Calculated properties

At the r2SCAN meta-GGA level, KEuSiS4 [P21] shows a K RMS displacement per axis at 0 K of 0.073 angstrom, a Eu RMS displacement per axis at 0 K of 0.039 angstrom, a Si RMS displacement per axis at 0 K of 0.051 angstrom and a S RMS displacement per axis at 0 K of 0.058 angstrom.

At the r2SCAN meta-GGA level, half-Heusler MgCuBi [F-43m] shows a Mg RMS displacement per axis at 0 K of 0.064 angstrom, a Cu RMS displacement per axis at 0 K of 0.048 angstrom and a Bi RMS displacement per axis at 0 K of 0.033 angstrom.

According to r²SCAN+rVV10, FeBa2SbS5 [Pnma] has a Ba RMS displacement per axis at 0 K of 0.041 angstrom, a Fe RMS displacement per axis at 0 K of 0.046 angstrom, a Sb RMS displacement per axis at 0 K of 0.042 angstrom and a S RMS displacement per axis at 0 K of 0.056 angstrom.

According to r2SCAN meta-GGA, zinc gallate [Imma] has a Zn RMS displacement per axis at 0 K of 0.040 angstrom, a Ga RMS displacement per axis at 0 K of 0.035 angstrom and an O RMS displacement per axis at 0 K of 0.051 angstrom.

According to r²SCAN+rVV10, Cu2SiTe3 [Cc] has a Cu RMS displacement per axis at 0 K of 0.051 angstrom, a Si RMS displacement per axis at 0 K of 0.051 angstrom and a Te RMS displacement per axis at 0 K of 0.039 angstrom.

According to r2SCAN meta-GGA, ordered CaSe0.5S0.5 [P4/mmm] has a Ca RMS displacement per axis at 0 K of 0.052 angstrom, a Se RMS displacement per axis at 0 K of 0.042 angstrom and a S RMS displacement per axis at 0 K of 0.054 angstrom.

According to r2SCAN meta-GGA, TaHfO3N [P21] has a Hf RMS displacement per axis at 0 K of 0.026 angstrom, a Ta RMS displacement per axis at 0 K of 0.025 angstrom, an O RMS displacement per axis at 0 K of 0.052 angstrom and a N RMS displacement per axis at 0 K of 0.049 angstrom.

According to r2SCAN meta-GGA, HfBa2O4 [I4/mmm] has a Ba RMS displacement per axis at 0 K of 0.037 angstrom, a Hf RMS displacement per axis at 0 K of 0.027 angstrom and an O RMS displacement per axis at 0 K of 0.064 angstrom.

According to r²SCAN+U, TiMn2CoO6 [R3] has a Co RMS displacement per axis at 0 K of 0.041 angstrom, a Mn RMS displacement per axis at 0 K of 0.039 angstrom, a Ti RMS displacement per axis at 0 K of 0.039 angstrom and an O RMS displacement per axis at 0 K of 0.054 angstrom.

According to r2SCAN meta-GGA, NbKS2 [P63/mmc] has a K RMS displacement per axis at 0 K of 0.057 angstrom, a Nb RMS displacement per axis at 0 K of 0.033 angstrom and a S RMS displacement per axis at 0 K of 0.046 angstrom.

At the r²SCAN+rVV10 level, Sn2CaSrTe4 [P2/m] shows a Sr RMS displacement per axis at 0 K of 0.045 angstrom, a Ca RMS displacement per axis at 0 K of 0.057 angstrom, a Sn RMS displacement per axis at 0 K of 0.048 angstrom and a Te RMS displacement per axis at 0 K of 0.042 angstrom.

According to r2SCAN meta-GGA, Zn2Ba2AsPO [Cm] has a Ba RMS displacement per axis at 0 K of 0.040 angstrom, a Zn RMS displacement per axis at 0 K of 0.046 angstrom, an As RMS displacement per axis at 0 K of 0.042 angstrom, a P RMS displacement per axis at 0 K of 0.052 angstrom and an O RMS displacement per axis at 0 K of 0.066 angstrom.

According to r²SCAN+rVV10, antimony(III) telluride [P-3m1] has a Sb RMS displacement per axis at 0 K of 0.044 angstrom and a Te RMS displacement per axis at 0 K of 0.041 angstrom.

According to r²SCAN+rVV10, ordered GeSe0.75S0.25 [P-1] has a Ge RMS displacement per axis at 0 K of 0.049 angstrom, a Se RMS displacement per axis at 0 K of 0.046 angstrom and a S RMS displacement per axis at 0 K of 0.056 angstrom.

According to r²SCAN+rVV10, Sr5MnS6 [C2/m] has a Sr RMS displacement per axis at 0 K of 0.042 angstrom, a Mn RMS displacement per axis at 0 K of 0.067 angstrom and a S RMS displacement per axis at 0 K of 0.055 angstrom.

At the r2SCAN meta-GGA level, TaLaNaKO5 [P4/nmm] shows a K RMS displacement per axis at 0 K of 0.070 angstrom, a Na RMS displacement per axis at 0 K of 0.059 angstrom, a La RMS displacement per axis at 0 K of 0.033 angstrom, a Ta RMS displacement per axis at 0 K of 0.029 angstrom and an O RMS displacement per axis at 0 K of 0.060 angstrom.